## NiPtSi2 (P21/m), at 300 K
r²SCAN results
median mean free path of heat-carrying phonons: 49 nm
median phonon group velocity (heat-carrying modes): 2.6 km/s
median phonon scattering time for heat-carrying modes: 16 ps

## monoclinic potassium calcium zirconium selenide (K2CaZrSe4) (P2/m), at 600 K
r2SCAN+rVV10 results
median mean free path of heat-carrying phonons: 6.5 nm
median phonon group velocity (heat-carrying modes): 2.1 km/s
median phonon scattering time for heat-carrying modes: 3.1 ps

## MnCrGeO6 (P42nm), at 300 K
r2SCAN+U results
median mean free path of heat-carrying phonons: 61 nm
median phonon group velocity (heat-carrying modes): 4.7 km/s
median phonon scattering time for heat-carrying modes: 11 ps

## orthorhombic rubidium iron sulfide (Rb3Fe2S4) (Pnma), at 300 K
r2SCAN+rVV10 results
median mean free path of heat-carrying phonons: 19 nm
median phonon group velocity (heat-carrying modes): 1.9 km/s
median phonon scattering time for heat-carrying modes: 8.9 ps

## orthorhombic ZnTiN2 (zinc titanium nitride) (Pna21), at 300 K
r²SCAN results
median mean free path of heat-carrying phonons: 180 nm
median phonon group velocity (heat-carrying modes): 3.4 km/s
median phonon scattering time for heat-carrying modes: 48 ps

## rhombohedral SnS2 (tin(IV) sulfide) (R-3m), at 300 K
r2SCAN+rVV10 results
median mean free path of heat-carrying phonons: 47 nm
median phonon group velocity (heat-carrying modes): 3.1 km/s
median phonon scattering time for heat-carrying modes: 15 ps

## rhombohedral gallium aluminum vanadium oxide (GaAl2VO6) (R3), at 300 K
r2SCAN+U results
median mean free path of heat-carrying phonons: 49 nm
median phonon group velocity (heat-carrying modes): 4.8 km/s
median phonon scattering time for heat-carrying modes: 9.2 ps

## monoclinic magnesium nickel oxide (Mg4NiO5) (C2/m), at 600 K
r2SCAN+U results
median mean free path of heat-carrying phonons: 23 nm
median phonon group velocity (heat-carrying modes): 5.1 km/s
median phonon scattering time for heat-carrying modes: 4.4 ps

## orthorhombic barium erbium copper sulfide (BaErCuS3) (Cmcm), at 600 K
r²SCAN results
median mean free path of heat-carrying phonons: 9.6 nm
median phonon group velocity (heat-carrying modes): 1.9 km/s
median phonon scattering time for heat-carrying modes: 5.3 ps

## rhombohedral NbCu3Se3S (R3m), at 300 K
r²SCAN results
median mean free path of heat-carrying phonons: 65 nm
median phonon group velocity (heat-carrying modes): 1.9 km/s
median phonon scattering time for heat-carrying modes: 30 ps

## orthorhombic strontium calcium zinc antimonide (SrCaZnSb2) (Cmc21), at 600 K
r2SCAN+rVV10 results
median mean free path of heat-carrying phonons: 7.3 nm
median phonon group velocity (heat-carrying modes): 1.9 km/s
median phonon scattering time for heat-carrying modes: 4.0 ps

## Cd3ZnO4 (P-43m), at 300 K
r²SCAN results
median mean free path of heat-carrying phonons: 43 nm
median phonon group velocity (heat-carrying modes): 2.1 km/s
median phonon scattering time for heat-carrying modes: 20 ps

## orthorhombic AlBeNa3Si2O8 (P21212), at 600 K
r²SCAN results
median mean free path of heat-carrying phonons: 22 nm
median phonon group velocity (heat-carrying modes): 3.8 km/s
median phonon scattering time for heat-carrying modes: 4.2 ps

## orthorhombic lanthanum zirconium sulfide (La2ZrS5) (Pnma), at 600 K
r²SCAN results
median mean free path of heat-carrying phonons: 15 nm
median phonon group velocity (heat-carrying modes): 2.5 km/s
median phonon scattering time for heat-carrying modes: 4.3 ps

## rhombohedral Mo2CrSe2S4 (R3m), at 600 K
r2SCAN+rVV10 results
median mean free path of heat-carrying phonons: 63 nm
median phonon group velocity (heat-carrying modes): 3.5 km/s
median phonon scattering time for heat-carrying modes: 14 ps

## tetragonal NbOBr3 (niobium(V) oxybromide) (P-421m), at 300 K
r2SCAN+rVV10 results
median mean free path of heat-carrying phonons: 9.0 nm
median phonon group velocity (heat-carrying modes): 3.8 km/s
median phonon scattering time for heat-carrying modes: 1.7 ps